formula; symmetry; system; theory; remark; result; observed
Rh2O3(III)-type diindium trioxide; -; -; PBE; -; formation energy per atom -1.49 eV per atom; In2O3 (Ia-3): formation enthalpy -221.3 kcal/mol (298 K)
monoclinic Mg4HfSnO8; #10; -; LDA+U; doubtful; hole effective mass (harmonic mean over directions) 1.392 m0; -
rhombohedral WIr3O8; #148; -; LAK; -; electronic density of states near the Fermi level (within about 0.4 eV) 0.269 states/eV per atom; -
CuPt-ordered InGaSb2; #160; -; PBEsol; without LO-TO splitting; highest optical phonon frequency at Γ 207 cm-1; -
orthorhombic TaNbMoP3; #38; -; PBEsol; -; "ρ 8.495 g/cm^3; avg. NN distance r_NN 2.487 Å; a-axis length 3.265 Å; b-axis length 3.257 Å; lattice parameter c 17.01 Å; average of the 6 shortest interatomic distances from the Nb site 2.508 Å"; -
cubic manganese hexafluorozirconate; -; -; PBE; -; "ρ 3.014 g/cm^3; avg. NN distance r_NN 2.040 Å; a-axis length 8.308 Å; average of the 6 shortest interatomic distances from the Mn site 2.126 Å"; density 3.177 g/cm³ (cubic, ordered ReO3 type, X-ray density), a = 8.162 Å (ordered ReO3 type, cubic, 298 K)
monoclinic Sr2RuNbO6; #12; under uniaxial strain of +2% in the [010] direction, other dimensions fixed; SevenNet-0 (machine-learned potential); -; "elastic strain energy 3.326 meV per atom; tension-positive uniaxial stress 4.073 GPa"; -
orthorhombic Co3Ni2Si10; #71; under biaxial strain of -3% in the (100) plane; PBE; -; V/N 12.5 Å³/atom; -
orthorhombic KTlAl2F8; #65; -; PET-MAD-S 1.6 (machine-learned potential); -; V/N 13.3 Å³/atom; -
BiSb3Se2Te4; -; sheet, +1.6% uniaxial strain in its plane, at right angles to a shortest lattice vector; r2SCAN+rVV10; -; conduction band minimum below the vacuum level 4.38 eV; -
monoclinic Ta3VO10; #6; uniaxial strain ∥ [100]: +1%; r²SCAN; -; "elastic strain energy 0.884 meV per atom; tension-positive uniaxial stress 2.273 GPa"; -
Ga2Al2P3As; Pm; -; GFN1-xTB (tight binding); -; V/N 22.0 Å³/atom; -
SnTiSi2O8; Pmmm; -; PBE; -; formation energy per atom -2.31 eV per atom; -
InAl2BP4; P3m1; -; PBEsol; -; formation energy per atom -0.17 eV per atom; -
Bi3SbSe3Te3; -; sheet; LDA; -; ionization potential (IP) 5.65 eV; -
CoNiGeSi; Pm; -0.8% uniaxial strain along [100]; PBE; -; V/N 12.7 Å³/atom; -